We ran r2SCAN+rVV10 on the etch step (*Ge)3Ge(NH2) + H2O(g) → (*Ge)2Ge(NH2)(OH) + *GeH (H2O breaking the Ge-Ge back bond) on H-terminated Ge(111) (one H per surface Ge atom) (1.25 nm² slab model) and found that its Ge-O distance at the transition state (a bond that the reaction forms) is 1.91 Å, its Ge-H distance at the transition state (a bond that the reaction forms) is 1.72 Å, its oxygen–hydrogen separation in the transition state for the bond that breaks is 1.25 angstrom, its TS bond distance of the Ge–Ge bond cleaved in the reaction is 3.46 angstrom and its TS imag. freq. (lower limit) is 758 cm-1.

We ran r2SCAN+rVV10 on the reaction O-GeH3* + O3 → O-GeH2(OOOH)* (oxidant's insertion; following O-H* + Ge2H6 → O-GeH3* + GeH4; the grafted Ge is bonded to one O of the surface; GeH3 = germyl) on SiO2(101) surface (α-cristobalite) bearing 4.9 OH/nm² as single silanols (lateral cell area of 1.63 nm²) and found that its R(Ge-O) in the transition-state geometry, new bond is 3.55 angstrom, its R(H-O) in the transition-state geometry, new bond is 1.55 angstrom, its transition-state interatomic distance of the Ge–H bond broken in the reaction is 1.61 angstrom and its lower-bound estimate of the transition structure's imaginary frequency is 269 cm-1.